DFT results

LiAgAl2Te2Se2 (C2, monoclinic) | BEEF-vdW | highest zone-center phonon frequency of the computed cell 422.0 cm-1 | alloy formation enthalpy from the I-42m parent compounds LiAgAl2Se4 and LiAgAl2Te4 6.887 meV atom⁻¹
ScSbNi2O6 (R3, rhombohedral) | DFT (LDA) (remark: not the ground state) | computed bandgap energy 0.62 eV